## Hf2TiSe6 in Immm
PBE results
magnetic moment: 0.07 μ_B/atom

## Pr4Mn3B6 in No. 166
PBE results
volume per atom: 15.5 Å³/atom

## Zn3S2Se in No. 21
PBE+D3(BJ) results
volumetric mass density: 5.100 g cm⁻³
mean nearest-neighbour (NN) spacing: 2.385 Å
unit-cell parameter a: 3.781 Å
cell length b: 6.658 Å
length of lattice vector c: 8.775 Å
avg. NN distance at the Zn site (2 neighbors): 2.372 Å

## TiSiGe in No. 62
PBEsol results
volumetric mass density: 5.571 g cm⁻³
mean nearest-neighbour (NN) spacing: 2.658 Å
unit-cell parameter a: 6.854 Å
cell length b: 3.042 Å
length of lattice vector c: 8.496 Å
avg. NN distance at the Si site (12 neighbors): 2.766 Å

## zinc-blende NbN in F-43m
PW91 results
remark: doubtful: it includes the strain energy of another functional's geometry
energy difference ΔE with respect to the wurtzite phase: 38.73 meV atom⁻¹

## zinc-blende indium bismuthide
PBE results
remark: doubtful
near-Fermi-level density of states (DOS, window half-width ≈ 0.2 eV): 0.116 states/eV per atom

## Pb2TiRuO6 in No. 123
PBE results
magnetic moment: 0.08 μ_B/atom

## BiSb3Se3Te3, 2D sheet
PBE results
theoretical energy gap: 0.86 eV

## Hf4ZrC4P in No. 160
PBE results
volumetric mass density: 10.75 g cm⁻³
mean nearest-neighbour (NN) spacing: 2.336 Å
unit-cell parameter a: 3.354 Å
length of lattice vector c: 42.05 Å
avg. NN distance at the P site (6 neighbors): 2.633 Å

## Au3PdSn4 in No. 164
PBEsol results
volumetric mass density: 11.24 g cm⁻³
mean nearest-neighbour (NN) spacing: 2.777 Å
unit-cell parameter a: 4.235 Å
length of lattice vector c: 11.15 Å
avg. NN distance at the Pd site (8 neighbors): 2.754 Å

## CsInSeTe in No. 25
PET-MAD-S 1.6 (machine-learned potential) results
min. optical phonon freq. at Γ (imag. as negative): 25.46 cm-1

## PbTi2SnO6 in No. 123, pressure: 3 GPa
PBE results
remark: without LO-TO splitting
maximum zone-center phonon frequency (no LO-TO splitting): 698 cm-1